Simulation summary

Ag6Al5 [Cm] by r2SCAN -> colour CIELAB (L*) 90, colour CIELAB (a*) 0.00, colour CIELAB (b*) 2, colour CIELAB (C*) 2
ScRu3B4 [Cmcm, orthorhombic] by r2SCAN -> colour CIELAB (L*) 77, colour CIELAB (a*) -1, colour CIELAB (b*) 2, colour CIELAB (C*) 2
LaPd7Zn5 [Imm2, orthorhombic] by r2SCAN -> colour CIELAB (L*) 79, colour CIELAB (a*) 0.00, colour CIELAB (b*) 3, colour CIELAB (C*) 3
YPd4Si [Cmmm, orthorhombic] by r2SCAN -> colour CIELAB (L*) 81, colour CIELAB (a*) 2, colour CIELAB (b*) 8, colour CIELAB (C*) 8
Zr2ZnIn3 [Cmmm] by r2SCAN -> colour CIELAB (L*) 76, colour CIELAB (a*) -1, colour CIELAB (b*) -1, colour CIELAB (C*) 1
SnAs2Te4 [Cmcm] by r2SCAN+rVV10 -> colour CIELAB (L*) 87, colour CIELAB (a*) 1, colour CIELAB (b*) 0.00, colour CIELAB (C*) 1
ScV4Mn5 [P4/mmm, tetragonal] by r2SCAN -> colour CIELAB (L*) 74, colour CIELAB (a*) 1, colour CIELAB (b*) 0.00, colour CIELAB (C*) 1
Sc2Ni3Ge [P63/mmc] by r2SCAN -> colour CIELAB (L*) 79, colour CIELAB (a*) -1, colour CIELAB (b*) 2, colour CIELAB (C*) 2
MgPd3Al6 [P21/m, monoclinic] by r2SCAN -> colour CIELAB (L*) 80, colour CIELAB (a*) 1, colour CIELAB (b*) 1, colour CIELAB (C*) 1
La2YAu [Imm2, orthorhombic] by r2SCAN -> colour CIELAB (L*) 82, colour CIELAB (a*) -1, colour CIELAB (b*) 1, colour CIELAB (C*) 2
CoIr2 [P-3m1, trigonal] by r2SCAN -> colour CIELAB (L*) 88, colour CIELAB (a*) 3, colour CIELAB (b*) 3, colour CIELAB (C*) 4
Ni5AlB2 [Immm, orthorhombic] by r2SCAN -> colour CIELAB (L*) 78, colour CIELAB (a*) 5, colour CIELAB (b*) 5, colour CIELAB (C*) 6
BaSrAg5Al5 [Amm2, orthorhombic] by r2SCAN -> colour CIELAB (L*) 81, colour CIELAB (a*) -1, colour CIELAB (b*) 1, colour CIELAB (C*) 1
Ti2Pd3Zn [P4mm] by r2SCAN -> colour CIELAB (L*) 74, colour CIELAB (a*) 1, colour CIELAB (b*) -2, colour CIELAB (C*) 2
La4Pt3Sn [Pmm2, orthorhombic] by r2SCAN -> colour CIELAB (L*) 73, colour CIELAB (a*) 1, colour CIELAB (b*) 0.00, colour CIELAB (C*) 1
Ba4Ag5Au2 [P2/m, monoclinic] by r2SCAN -> colour CIELAB (L*) 77, colour CIELAB (a*) -1, colour CIELAB (b*) 6, colour CIELAB (C*) 6